Simulation summary

| compound | space group | functional | result |
|---|---|---|---|
| Hf6Nb2Ni2Al9 | P-6m2 | r2SCAN meta-GGA | magnetization M 0.12 μB per atom |
| ScMnSi | P-62m | r2SCAN meta-GGA | enthalpy of formation -0.67 eV/atom |